Simulation summary

compound, symmetry, system, method, remark, surface energy [J/m²], observed
trigonal ordered Ga0.5Al0.5P, No. 156, "(11-20) slab, t_film = 3.8 Å", optB88-vdW, doubtful: it includes the strain energy of another functional's geometry, 0.84, -
tetragonal CaPd2Ge2, No. 139, "(100) slab, t_film = 4.4 Å", DFT (r2SCAN), doubtful: it includes the strain energy of another functional's geometry, 1.03, -
hexagonal ordered Zr0.5Ti0.5N, No. 187, "(11-20) slab, t_film = 4.6 Å", SevenNet-0 (machine-learned potential), -, 2.08, -
α-quartz germanium dioxide, -, "(10-11) slab, t_film = 10.5 Å", DFT (r2SCAN), doubtful: it includes the strain energy of another functional's geometry, 1.43, -
tetragonal MgCuAs, No. 129, "(001) slab, t_film = 6.2 Å", rev-vdW-DF2, doubtful: it includes the strain energy of another functional's geometry, 0.72, -
cubic Fe (iron), No. 225, "(001) slab, t_film = 3.4 Å", PET-OMat-S (machine-learned potential), -, 2.37, "Fe (δ, Im-3m): mean surface energy = 2.08 J/m² (solid at melting point)"
orthorhombic PdNiGe, No. 38, "(010) slab, t_film = 11.1 Å", DFT (r2SCAN), doubtful: it includes the strain energy of another functional's geometry, 1.71, -
orthorhombic WMo2, No. 69, "(001) slab, t_film = 6.7 Å", PET-MAD-S 1.6 (machine-learned potential), -, 3.01, -